Simulation summary

orthorhombic In3GaAs3Bi (space group No. 38), Si incorporated on the As sublattice (next to 2 Ga and 2 In), site fraction 1/12; DFT (r2SCAN); theoretical energy of the lowest unoccupied state relative to the highest occupied state: 0.000 eV
monoclinic In3Ga2AlAs6 (space group No. 8); DFT (PBE); theoretical energy of the lowest unoccupied state relative to the highest occupied state: 0.000 eV
zinc-blende InAs (space group F-43m), Ge substituting for As, 25% Ge; HSE03; theoretical energy of the lowest unoccupied state relative to the highest occupied state: 0.000 eV
monoclinic InAlBN3 (space group No. 8), Si incorporated on the N sublattice (site 1 of 6), 8.33% Si doping; revPBE; theoretical energy of the lowest unoccupied state relative to the highest occupied state: 0.000 eV
hexagonal Ba3CaRu2O9 (space group No. 194), neutral Ba vacancy defect (site 1 of 2), supercell size: 30 atoms; DFT (PBEsol) (remark: doubtful: the cell isn't fully relaxed); theoretical energy of the lowest unoccupied state relative to the highest occupied state: 0.000 eV
trigonal W2Mo2Se3Te5 (space group No. 156), vanadium incorporated on the W sublattice (next to 6 Se), 16.7% V doping; rev-vdW-DF2; theoretical energy of the lowest unoccupied state relative to the highest occupied state: 0.000 eV
trigonal bismuth monotelluride (BiTe) (space group No. 164), Se incorporated on the Te sublattice (site 2 of 3), 16.7% Se doping; revPBE+D3(BJ); theoretical energy of the lowest unoccupied state relative to the highest occupied state: 0.156 eV
orthorhombic SiGe (space group No. 53), P incorporated on the Ge sublattice, doped with 12.5% phosphorus and biaxially strained by -3% in the (001) plane; DFT (LDA); theoretical energy of the lowest unoccupied state relative to the highest occupied state: 0.000 eV; theoretical maximum bandgap in the neighbourhood of the Fermi energy: 0.350 eV [experiment: Si0.5Ge0.5 (alloy, amorphous): optical gap 1.45 eV (film, hydrogenated a-Si,Ge:H, about 50 at.% Ge, glow discharge, Tauc plot)]
monoclinic MgCdZn2O4 (space group No. 6), P incorporated on the O sublattice (next to 1 Cd, 2 Mg and 1 Zn), site fraction 1/16; DFT (PBEsol); theoretical energy of the lowest unoccupied state relative to the highest occupied state: 0.043 eV
rhombohedral ScFeO3 (space group No. 155), Hf incorporated on the Sc sublattice, site fraction 1/8; DFT (PBE) (remark: not the ground state); theoretical energy of the lowest unoccupied state relative to the highest occupied state: 0.047 eV
rhombohedral Al2SeS (space group No. 160), neutral Al vacancy defect (site 1 of 4), supercell size: 32 atoms; hybrid DFT (HSE06); theoretical energy of the lowest unoccupied state relative to the highest occupied state: 0.000 eV
orthorhombic W2MoSi6 (space group No. 21), neutral W vacancy defect, supercell size: 36 atoms; DFT (r2SCAN); theoretical energy of the lowest unoccupied state relative to the highest occupied state: 0.000 eV
SnBiSbS4, neutral S vacancy defect (next to 3 Bi) in a sheet, supercell size: 28 atoms; PBE0@PBE; theoretical energy of the lowest unoccupied state relative to the highest occupied state: 1.026 eV
trigonal MgZnO2 (space group No. 156), Mn incorporated on the Zn sublattice (site 3 of 3), 16.7% Mn doping; DFT (PBEsol); theoretical energy of the lowest unoccupied state relative to the highest occupied state: 0.000 eV
rhombohedral BiSb3Se2Te4 (space group No. 160), Sn incorporated on the Sb sublattice (site 3 of 3), 16.7% Sn doping; vdW-DF-cx; theoretical energy of the lowest unoccupied state relative to the highest occupied state: 0.000 eV
rocksalt scandium mononitride (space group No. 225), C incorporated on the N sublattice, site fraction 1/16; DFT (LDA); theoretical energy of the lowest unoccupied state relative to the highest occupied state: 0.000 eV
rhombohedral Al3BAs4 (space group No. 160), neutral As vacancy defect (site 4 of 4), supercell size: 32 atoms; DFT (PBEsol); theoretical energy of the lowest unoccupied state relative to the highest occupied state: 0.000 eV
triclinic Sn3Si5Ge8 (space group No. 1), neutral Sn vacancy defect (site 2 of 3), supercell size: 32 atoms; HSEsol (remark: doubtful: the step to a band edge, which was taken from another method's bands, may not hold here); theoretical energy of the lowest unoccupied state relative to the highest occupied state: 0.000 eV
trigonal SnSi2CGe2 (space group No. 156), neutral Si antisite on the Ge site (next to 4 Si), supercell size: 24 atoms; PW91; theoretical energy of the lowest unoccupied state relative to the highest occupied state: 0.000 eV
trigonal Hf3S4Se2 (space group No. 164); PBE+D3(BJ); theoretical energy of the lowest unoccupied state relative to the highest occupied state: 0.083 eV
hexagonal RbSn2AsBr2 (space group No. 187), Te incorporated on the Br sublattice, site fraction 1/8; hybrid DFT (HSE06); theoretical energy of the lowest unoccupied state relative to the highest occupied state: 0.000 eV
triclinic Y6Sc6In3Si2N13 (space group No. 1), distant dopant pair; HSEsol; theoretical energy of the lowest unoccupied state relative to the highest occupied state: 0.000 eV
trigonal InGa2PAs2 (space group No. 156), Si incorporated on the Ga sublattice (next to 1 As and 3 P), site fraction 1/8; PW91; theoretical energy of the lowest unoccupied state relative to the highest occupied state: 0.000 eV
tetragonal HfZrGeTiO8 (space group No. 82), neutral Ge vacancy defect, supercell size: 60 atoms; hybrid DFT (HSE06); theoretical energy of the lowest unoccupied state relative to the highest occupied state: 2.180 eV; net spin magnetic moment per cell: 4 μ_B; largest single-site spin moment (m_max): 0.730 μ_B
trigonal YScAlN3 (space group No. 156), neutral N vacancy defect (next to 3 Al and 3 Y), supercell size: 24 atoms; DFT (PBE); theoretical energy of the lowest unoccupied state relative to the highest occupied state: 0.000 eV
trigonal GaAlSb2 (space group No. 156), C incorporated on the Sb sublattice (site 5 of 6), site fraction 1/18; DFT (PBEsol); theoretical energy of the lowest unoccupied state relative to the highest occupied state: 0.000 eV
Cu2InAlO4 (space group C2/m), Cl substituting for O (next to 1 Al, 1 Cu and 2 In), 12.5% Cl; DFT (PBEsol); theoretical energy of the lowest unoccupied state relative to the highest occupied state: 0.000 eV
trigonal In3P2Sb (space group No. 156), As incorporated on the P sublattice (site 1 of 2), site fraction 1/8; hybrid DFT (HSE06); theoretical energy of the lowest unoccupied state relative to the highest occupied state: 0.160 eV
pyrite-type osmium(IV) sulfide (space group No. 205), neutral Os antisite on the S site, supercell size: 24 atoms; DFT (PBE) (remark: doubtful: the moment doesn't fit the electron count, so bands are partly filled on this k-mesh); theoretical energy of the lowest unoccupied state relative to the highest occupied state: 0.000 eV
trigonal WMo3Se2Te6 (space group No. 156), vanadium incorporated on the Mo sublattice (site 1 of 3), site fraction 1/9; DFT (PBE); theoretical energy of the lowest unoccupied state relative to the highest occupied state: 0.000 eV
rhombohedral Bi5Sb3 (space group No. 160), Pb incorporated on the Sb sublattice, site fraction 1/12; revTPSS; theoretical energy of the lowest unoccupied state relative to the highest occupied state: 0.000 eV
Mo4SSe3Te4 (space group Pm), neutral Se vacancy (site 1 of 3), 24-atom cell; r2SCAN+rVV10; theoretical energy of the lowest unoccupied state relative to the highest occupied state: 0.026 eV